At the r2SCAN level, Cu3Mg2In3Si4S16 (P-4) shows a shear modulus of elasticity of 22 GPa and a modulus of elasticity in tension of 56 GPa.
According to r²SCAN+U, Cu<sub>3</sub>O<sub>12</sub>Ta<sub>4</sub> (#12) has a shear modulus of elasticity of 31 GPa and a modulus of elasticity in tension of 83 GPa.
At the r2SCAN level, Ni<sub>4</sub>Pt<sub>2</sub>W<sub>3</sub> (#11) shows a shear modulus of elasticity of 102 GPa and a modulus of elasticity in tension of 274 GPa.
According to r2SCAN, BaNbCN (P4/nmm) has a shear modulus of elasticity of 38 GPa.
At the r2SCAN level, GaIn<sub>2</sub>N<sub>3</sub> (#8) shows a shear modulus of elasticity of 71 GPa and a modulus of elasticity in tension of 185 GPa.
According to r2SCAN, monoclinic NiP2 (C2/c) has a shear modulus of elasticity of 76 GPa and a modulus of elasticity in tension of 189 GPa.
According to r²SCAN+U, Sr3V2O8 (R-3m) has a shear modulus of elasticity of 39 GPa and a modulus of elasticity in tension of 102 GPa.
At the r²SCAN+rVV10 level, BiSb3O6 (P4332) shows a shear modulus of elasticity of 20 GPa and a modulus of elasticity in tension of 49 GPa.
According to r²SCAN+rVV10, B<sub>6</sub>NpO<sub>12</sub> (#1) has a shear modulus of elasticity of 31 GPa and a modulus of elasticity in tension of 76 GPa.
At the r2SCAN level, As<sub>4</sub>CsGe<sub>10</sub>Rh<sub>16</sub>Th<sub>5</sub> (#123) shows a shear modulus of elasticity of 61 GPa and a modulus of elasticity in tension of 155 GPa.
According to PBEsol, AlRe<sub>3</sub>Ta<sub>7</sub>Ti<sub>4</sub>W (#225) has a shear modulus of elasticity of 47 GPa and a modulus of elasticity in tension of 131 GPa.
According to r²SCAN+rVV10, Al<sub>6</sub>Ca<sub>3</sub>O<sub>24</sub>ScSn<sub>3</sub>Y<sub>3</sub> (#167) has a shear modulus of elasticity of 85 GPa and a modulus of elasticity in tension of 215 GPa.
At the r2SCAN level, AlSiY<sub>2</sub> (#38) shows a shear modulus of elasticity of 57 GPa and a modulus of elasticity in tension of 138 GPa.
At the r2SCAN level, CsHf<sub>6</sub>N<sub>12</sub>Zr<sub>3</sub> (#12) shows a shear modulus of elasticity of 37 GPa and a modulus of elasticity in tension of 97 GPa.
At the r2SCAN level, Ge<sub>3</sub>Sb<sub>5</sub>Ti<sub>4</sub> (#111) shows a shear modulus of elasticity of 77 GPa and a modulus of elasticity in tension of 184 GPa.
According to r2SCAN, As<sub>3</sub>O<sub>16</sub>SbSc<sub>4</sub> (#115) has a shear modulus of elasticity of 69 GPa and a modulus of elasticity in tension of 180 GPa.